Calculated properties

Crystal	Space group	Case	Functional	Remark	Result	experiment
ordered NaTa0.5Nb0.5O3	Fm-3m	-	DFT (PBEsol)	doubtful	reciprocal of the direction-averaged inverse hole effective mass 1.545 m₀	-
ScGa2Al3N6	Cm	-	DFT (LDA)	-	reciprocal of the direction-averaged inverse hole effective mass 2.867 m₀; ΔE_mix vs. R3m GaAlN2 and R3m ScAlN2 15.27 meV/atom	-
rhombohedral dibismuth triselenide	R-3m	-	DFT (LDA)	doubtful: the gap is so narrow that the bands may be inverted	reciprocal of the direction-averaged inverse hole effective mass 0.215 m₀	hole mass 0.25 m_e (1e+19 carriers per cm³, density-of-states, p-type, approximate)
2H-WSSe	P63mc	sheet, 2L	DFT (PBE)	-	reciprocal of the direction-averaged inverse hole effective mass 1.181 m₀	-
In2GaAl3P6	Cm	-	rev-vdW-DF2	-	reciprocal of the direction-averaged inverse hole effective mass 0.255 m₀	-
ordered K0.5Na0.5Ta0.5Nb0.5O3	Pmmm	-	DFT (PBE)	doubtful	reciprocal of the direction-averaged inverse hole effective mass 1.579 m₀	-
Ge2SSe	P21/m	-	DFT (LDA)	-	reciprocal of the direction-averaged inverse hole effective mass 0.414 m₀; G_VRH 28.21 GPa; E_Hill 69.48 GPa; ν_VRH 0.231	-
LaLu2YO6	Pm	-	DFT (PBEsol)	doubtful	reciprocal of the direction-averaged inverse hole effective mass 1.075 m₀	-
wurtzite MgO	P63mc	-	DFT (PBEsol)	-	reciprocal of the direction-averaged inverse hole effective mass 0.969 m₀	-
PbSb2O3S3	Cm	-	LAK	-	reciprocal of the direction-averaged inverse hole effective mass 1.354 m₀	-
Ni3Cl5Br	Cm	-	rev-vdW-DF2	doubtful	reciprocal of the direction-averaged inverse hole effective mass 1.219 m₀	-
beta-gallium monosulfide	-	sheet, 1 layer thick	r2SCAN+rVV10	-	reciprocal of the direction-averaged inverse hole effective mass 3.256 m₀	-
alpha-SnSe	Pnma	sheet, 4 layers	optB88-vdW	doubtful	reciprocal of the direction-averaged inverse hole effective mass 0.387 m₀	-
MgTaVO6	Amm2	-	PBE+U	doubtful	reciprocal of the direction-averaged inverse hole effective mass 3.334 m₀	-
BaPbSr2Ti4O12	P4/mmm	-	DFT (PBE)	doubtful	reciprocal of the direction-averaged inverse hole effective mass 1.290 m₀	-
ordered W0.5Mo0.5Te2	Pmmn	-	DFT (LDA)	doubtful	reciprocal of the direction-averaged inverse hole effective mass 1.464 m₀	-
Cs2PdPt2Se4	Fmmm	-	rev-vdW-DF2	-	reciprocal of the direction-averaged inverse hole effective mass 0.803 m₀; ΔE_mix vs. Fmmm Cs2Pd3Se4 and Fmmm Cs2Pt3Se4 -3.410 meV/atom	-
ordered Mg0.2Zn0.8S0.2Se0.8	R3m	-	BLYP	-	reciprocal of the direction-averaged inverse hole effective mass 0.327 m₀	-
potassium yttrium tetrafluoride	R-3m	-	DFT (PBEsol)	doubtful	reciprocal of the direction-averaged inverse hole effective mass 4.214 m₀	-
ordered Na2Se0.5S2.5	Cm	-	DFT (r2SCAN)	doubtful	reciprocal of the direction-averaged inverse hole effective mass 1.707 m₀	-
Al2TeS	-	sheet	DFT (LDA)	-	reciprocal of the direction-averaged inverse hole effective mass 0.213 m₀	-
SnGeSi2O8	P-1	-	SCAN	-	reciprocal of the direction-averaged inverse hole effective mass 1.389 m₀	-
WMoSeTe3	C2/m	-	rev-vdW-DF2	doubtful	reciprocal of the direction-averaged inverse hole effective mass 1.726 m₀	-
WMoS2Se2	Cm	-	TPSS	-	reciprocal of the direction-averaged inverse hole effective mass 0.748 m₀	-
1T-hafnium(IV) sulfide	-	sheet, 5L	GLLB-SC	-	reciprocal of the direction-averaged inverse hole effective mass 3.791 m₀	-
LaY2NbO7	Cmcm	-	DFT (PBEsol)	-	reciprocal of the direction-averaged inverse hole effective mass 1.918 m₀	-
La6Ag2SiGeS14	P3	-	SCAN	-	reciprocal of the direction-averaged inverse hole effective mass 1.193 m₀; ΔE_mix vs. P63 La3AgSiS7 and P63 La3AgGeS7 0.293 meV/atom	-
ordered KBr0.75Cl0.25	Im-3m	-	revPBE	-	reciprocal of the direction-averaged inverse hole effective mass 1.067 m₀	-
ordered YSc1.5In0.5N3	Pm	-	DFT (r2SCAN)	-	reciprocal of the direction-averaged inverse hole effective mass 0.417 m₀; ΔE_mix vs. Cmcm YSc2N3 and Cmcm YIn2N3 11.66 meV/atom	-
LuInAl2O6	R3	-	DFT (r2SCAN)	-	reciprocal of the direction-averaged inverse hole effective mass 2.303 m₀	-
ordered W0.5Mo0.5O3	Pmn21	-	vdW-DF2	-	reciprocal of the direction-averaged inverse hole effective mass 1.864 m₀	-
HgZn2S2Se	Imm2	-	PBE+D4	doubtful	reciprocal of the direction-averaged inverse hole effective mass 0.228 m₀	-